Calculated properties

compound	space group	system	theory	remark	result
MnCrAlO4 spinel	Imma	-	LDA	-	largest spin moment on one atom 4.663 μB
Cs1 I5 Rb4	R-3m	Tl_Rb defect (site 2 of 2), 1 in 12	r2SCAN	-	lattice constant a 5.265 Å; lattice constant c 64.64 Å; mean distance from the doped site to its 6 nearest neighbours 3.606 Å; change in volume per atom -0.968 %
(11-20) Ag1 Bi6 Pt1 surface	R-3	7.0 Å film	HSE06	-	computed band gap 0.00 eV
(100) Br4 Cs1 Cu2 Li1 surface	I222	9.8 Å film	MS0	doubtful: it includes the strain energy of another functional's geometry	surface energy 0.21 J/m2